First-principles data

a film of Pt$_{3}$Tl on HfO$_{2}$ was studied in r2SCAN with HSE06 band edges (remark: a learned potential made the glass; doubtful), where its p-type Schottky barrier height equals 3.24 eV.

yttrium phosphide (Y$_{3}$P) (P6$_{3}$/mmc, No. 194) was studied in GGA-PBEsol (remark: the magnetic order is undecided), where its net spin moment equals 0.24 μB/atom.

LiCoO2(0001) covered by KF(100), coincidence cell 2 was studied in r2SCAN+rVV10 with HSE06 band edges, where its valence band step from the substrate to the film equals -3.46 eV and its conduction band step from the substrate to the film equals 0.684 eV.

Within r2SCAN+rVV10 with HSE06 band edges, an Ag(100) [Fm$\bar{3}$m] contact to CaS(100) [Fm$\bar{3}$m] (remark: this method failed a lab check: a barrier's change between two metals on one substrate) is found to have an n-type Schottky barrier height of 1.11 eV and a p-type Schottky barrier height of 2.28 eV.

an InGaSb (In content 12.5%)/AlAsSb (Sb content 87.5%) heterostructure, pseudomorphic on GaSb(001) was studied in HSE06+SOC, where its conduction band step from the first layer to the second layer equals 0.506 eV, its valence band step from the second layer to the first layer equals 0.550 eV, its theoretical energy gap of the first layer equals 0.453 eV and its theoretical energy gap of the second layer equals 1.51 eV.

Within r2SCAN+rVV10, Pbam Ru5Si3(010) on Fm-3m SrO(100) is found to have a smallest cross-interface atomic separation of 1.69 angstrom and a potential step due to the interface dipole of 2.52 eV.

In experiments on the interface of CdS with Sb2Se3, the conduction band offset is 0.01 eV (Sb2Se3's edge is the higher, film, from valence band offset and separately derived band gaps, HAXPES Kraut method). Within r2SCAN+rVV10 with HSE06 band edges, CdS(110) [F$\bar{4}$3m] on a Sb$_{2}$Se$_{3}$(100) [Pnma] substrate is found to have a valence band step from the substrate to the film of -0.577 eV and a conduction band step from the substrate to the film of 0.192 eV.

Within r2SCAN+rVV10, KF(100) [Fm$\bar{3}$m] on an AlAs(100) [F$\bar{4}$3m] substrate is found to have an ideal work of separation of 0.622 J/m², a smallest cross-interface atomic separation of 1.74 angstrom and a potential step due to the interface dipole of -1.72 eV.

Within HSE06+SOC, GaAs0.6875P0.3125/Zn0.4375Cd0.5625S on Ge(110) (remark: this method failed a lab check: barrier for electrons) is found to have a conduction band step from the first layer to the second layer of -0.413 eV.

GaN(110) [F$\bar{4}$3m] on an YScO$_{3}$(100) [Pnma] substrate was studied in r2SCAN+rVV10, where its ideal work of separation equals 2.17 J/m², its smallest cross-interface atomic separation equals 1.85 angstrom and its potential step due to the interface dipole equals 1.08 eV.

LaScO$_{3}$(001) with an Ir(001) overlayer was studied in r2SCAN+rVV10, where its interface distance d$_{int}$ equals 1.99 angstrom.

ZnSe(100) [F$\bar{4}$3m] on a HfO$_{2}$(001) [P4$_{2}$/nmc] substrate was studied in r2SCAN+rVV10 with HSE06 band edges, where its valence band step from the substrate to the film equals 3.69 eV and its conduction band step from the substrate to the film equals -0.275 eV.

Within r2SCAN+rVV10, Ti(0001) [P6$_{3}$/mmc] on a B$_{6}$P(0001) [R$\bar{3}$m] substrate (remark: this method failed a lab check: work of separation) is found to have an ideal work of separation of 5.51 J/m².

Within r2SCAN+rVV10, Fm-3m Cu(100) on Fm-3m LiF(100) (remark: this method failed a lab check: work of separation) is found to have an ideal work of separation of 0.383 J/m².

Within r2SCAN+rVV10, ZrTe$_{3}$(001) [P2$_{1}$/m] on an InGaAs$_{2}$(100) [P$\bar{4}$m2] [zincblende (110)] substrate (remark: this method failed a lab check: work of separation) is found to have an ideal work of separation of 0.420 J/m².

Within r2SCAN+rVV10, Mo(100) [Im$\bar{3}$m] on a BaZrO$_{3}$(100) [Pm$\bar{3}$m] substrate (remark: this method failed a lab check: work of separation) is found to have an ideal work of separation of 2.15 J/m².